First-principles data

Task: estimate the rev-vdW-DF2 result for an adlayer of CO on the Al termination of RuAl(100) (cell cross-section 1.07 nm^2).
Answer: Φ(θ = 0.9 nm⁻²) 3.60 eV, adsorbate Bader charge, averaged over the adlayer, at 0.9 adsorbates/nm² -0.51 e, Φ(θ = 5.6 nm⁻²) 4.40 eV, adsorbate Bader charge, averaged over the adlayer, at 5.6 adsorbates/nm² -0.47 e, Φ(θ = 7.4 nm⁻²) 4.67 eV and adsorbate Bader charge, averaged over the adlayer, at 7.4 adsorbates/nm² -0.47 e

Task: estimate the r²SCAN+rVV10 result for the reaction La-O + H2O → La-OH + H-O of one molecule with one La-O bond in a-La2Si2O7 (for a single typical 2.43 Å bond, target La 8-fold coordinated by O, leaving O attached to 1 Si and 2 La at 108° and 157° to the bond) (remark: this method missed its lab check on reaction energies; a learned potential made the glass; other bonds change too; the search is unsure in glasses with a metal).
Answer: ΔEr with respect to the isolated gas molecule and the empty glass host (exothermic if < 0) -0.38 eV